We ran r2SCAN on Cu2ZnSiTe2S2 (C2) (at 300 K) and found that its intragranular κ$_{lat}$ along the a axis (grain size 100 nm) is 2.5 W/(m K), its phonon thermal conductivity in the b direction inside one 100 nm grain is 2.6 W/(m K) and its single-grain lattice thermal conductivity κ$_{l}$ (c axis, 100 nm grain) is 2.6 W/(m K).
When AgAlCr$_{4}$S$_{8}$ (F$\bar{4}$3m, #216) (for T = 600 K) is calculated with r2SCAN, the 50% thermal conductivity accumulation frequency is 40 1/cm and the 90% thermal conductivity accumulation frequency is 170 1/cm.
We ran HSE06 with spin–orbit coupling on electron transport in Ba$_{2}$YNbO$_{6}$ (I4/m, #87) and found that its maximum PF/τ at 300 K is 33 ×10¹⁰ W/(m K² s), its maximum PF/τ at 600 K is 70 ×10¹⁰ W/(m K² s) and its maximum PF/τ at 900 K is 100 ×10¹⁰ W/(m K² s).
When holes in Ca$_{4}$AsPO (I4mm, #107) is calculated with HSE06 with spin–orbit coupling, the absolute Seebeck coefficient S(T = 900 K) at doping level N = 1e+18 cm⁻³ is 680 μV/K, the absolute Seebeck coefficient S(T = 900 K) at doping level N = 1e+19 cm⁻³ is 483 μV/K, the absolute Seebeck coefficient S(T = 900 K) at doping level N = 1e+20 cm⁻³ is 291 μV/K and the absolute Seebeck coefficient S(T = 900 K) at doping level N = 1e+21 cm⁻³ is 131 μV/K.
When Sr$_{9}$Ni$_{7}$O$_{21}$ (R$\bar{3}$c, #167) (for T = 300 K) is calculated with r2SCAN+U, the cutoff frequency for 50% of the phonon heat transport in 100 nm grains is 47 1/cm and the cutoff frequency for 90% of the phonon heat transport in 100 nm grains is 153 1/cm.
When ZnB2C8N8 (P-3m1) is calculated with r2SCAN+rVV10, the N c-axis RMS displacement at 298 K is 0.170 Å and the rms displacement of N perpendicular to c at 298 K is 0.187 Å.
We ran r2SCAN on NaLi$_{2}$BP$_{2}$O$_{8}$ (P$\bar{1}$, #2) and found that its first-neighbor distance r(B–O) is 1.46 Å, its first-neighbor distance r(P–O) is 1.50 Å, its first-neighbor distance r(Li–O) is 1.87 Å and its first-neighbor distance r(Na–O) is 2.34 Å.
We ran r2SCAN on gamma-Li$_{3}$PS$_{4}$ and found that its upper limit of the energy barrier to polarisation reversal is 227 meV per atom, its upper bound on the polar well depth is 227 meV per atom, its intrinsic coercive field E$_{c}$ (upper bound) is 65.6 MV/cm and its total-energy difference E(nonpolar reference) − E(polar) is 227 meV per atom.